Calculated properties

Within HSE06, O-deficient site (V_O) with added H close to the a-SiO₂/a-InGaZnO₄ interface (depth in a-SiO₂ = 5.6 Å, relative to interface 1) (remark: one site in one model; the passivant doesn't stay bonded at the defect; an unsure charge correction; its depth differs with its charge; not checked against measurements) is found to have a passivation reaction energy (negative if exothermic) exchanging atoms with H2 molecules (Fermi level at mid-gap of amorphous InGaZnO4) of -1.82 eV.
Al on Ga's site with added H near the interface of amorphous Al2O3 on amorphous InGaZnO4 (6.3 Å into the amorphous InGaZnO4 from interface 1) was studied in r²SCAN (remark: one site in one model; includes a wider rearrangement of the stack; not checked against measurements), where its passivation reaction energy (negative if exothermic) exchanging atoms with H2 molecules (Fermi level at mid-gap of amorphous InGaZnO4) equals -1.76 eV.
Within HSE06, a vacant O site with 2 hydrogen atoms introduced, located close to where amorphous Al₂O₃ meets the (001) face of bixbyite In₂O₃ (depth in a-Al₂O₃ = 0.1 Å, relative to interface 1) (remark: one site in one model; a nearby site is lower; a lower state of another sort isn't counted; a lower structure may be missing; the passivant doesn't stay bonded at the defect; the defect moves or rebonds away from this site; includes a wider rearrangement of the stack; an unsure charge correction; not checked against measurements) is found to have a passivation reaction energy (negative if exothermic) exchanging atoms with H2 molecules (Fermi level at mid-gap of bixbyite In2O3) of -4.21 eV.